Simulation summary

With r2SCAN, we obtain for BaLaGaO4 (barium lanthanum gallium oxide) (P212121) a main Raman peak position of 183 cm⁻¹, an integrated intensity of the strongest Raman line as a percentage of the total of 11, a scattering efficiency of the strongest Raman-active phonon of 44 ×10⁻⁹ per cm per sr, a Raman efficiency summed over all modes of 400 ×10⁻⁹ per cm per sr and an average electronic permittivity ε_el of 4.04.
Calculations on spinel Sc2MgTe4 with r2SCAN yield a Fröhlich coupling constant α_h of 0.81 and an electron Fröhlich coupling constant of 0.72.
With r2SCAN+SOC, we obtain for free carriers (electrons) in CdAg2SiTe2Se2 (Fmm2) (remark: The undoped crystal's own electrons and holes change the coefficient by 10 μV/K or more up to 10¹⁸ per cm³ at 600 K and up to 10¹⁸ at 900 K, and the second set's often at heavier doping and lower temperature too. Those values hang on the gap, and on giving electrons and holes the same relaxation time. r2SCAN usually makes a gap too narrow. HSE06 gives these bands a gap of 0.91 eV) a Seebeck coefficient α for a doping density of 1e+18/cm³ at 900 K of -194 μV/K, a Seebeck coefficient α for a doping density of 1e+19/cm³ at 900 K of -201 μV/K and a Seebeck coefficient α for a doping density of 1e+20/cm³ at 900 K of -114 μV/K.
Calculations on Ta2Ba2TeO10 (Pbca) (at 600 K) with r2SCAN yield a wavenumber below which vibrational modes carry 50% of the heat current of 43 cm⁻¹ and a wavenumber below which vibrational modes carry 90% of the heat current of 228 cm⁻¹.